ZrMoS4 (space group P-6m2) / GFN1-xTB (tight binding) (remark: doubtful: it relaxed to a cell whose proportions differ from the given one's by over 8%) / lowest optical phonon frequency at Γ (imaginary shown as negative) 25.31 1/cm
Ti₃HfSi₈ (space group C222, orthorhombic) / WC / mean density of states in a window of roughly ±0.4 eV centred on EF 0.334 states/eV per atom
Na2CuSbO4 (space group P-6m2) / PBE+D4 (remark: doubtful: it includes the strain energy of another functional's geometry) / formation energy -1.10 eV per atom
WTaC₂ (space group P4/mmm, tetragonal) / r²SCAN / average volume per atom 10.7 Å³/atom